Computed values

[r2SCAN+rVV10] bare Si(111), with adatoms and rest atoms (2×2), Cl atom (bonded to Si of the surface) of reacted BCl3 (split into BCl2 (on Si) and Cl (on Si)), coverage = 0.65/nm2 (remark: the real surface's full reconstruction is left out; other products may be lower): Cl(adsorbate)-Si(surface) bond distance = 2.07 Å, z coordinate relative to the highest non-hydrogen atom of the slab without adsorbate = 2.3 Å
[r2SCAN+rVV10] (10-10) surface of β-Si3N4 with NH2 and NH coverages of 4.5 and 4.5 nm⁻², Cl atom (bonded to Si; one of 2 alike) of intact adsorbed SiH2Cl2, coverage = 0.76/nm2: length of the Cl–Si bond = 2.25 Å, z coordinate relative to the highest non-hydrogen atom of the slab without adsorbate = 1.2 Å